Calculated properties

When the (110) surface of Mg5Ni (P4/mmm) (8.8 Å film) is calculated with r2SCAN, the calculated bandgap is 0.00 eV.
We ran HSE06 on the (110) surface plane of MgCdSSe (P4/mmm, No. 123) (8.2 Å film) and found that its calculated bandgap is 0.69 eV.
When the (101) surface plane of ordered NbW0.8Mo0.2 (P4/mmm, No. 123) (9.4 Å film) is calculated with HSE06, the calculated bandgap is 0.00 eV.
When the (100) surface plane of palladium telluride (Pd3Te2) (Cmcm, No. 63) (5.8 Å film) is calculated with HSE06, the calculated bandgap is 0.00 eV.